First-principles data

formula	symmetry	theory	formation energy [eV per atom]
In₃V₂Nb	C2/m, No. 12	r2SCAN-L	0.2
BeCaSrP₂	Cmc2₁, No. 36	PET-MAD-S 1.6 (machine-learned potential)	-1.1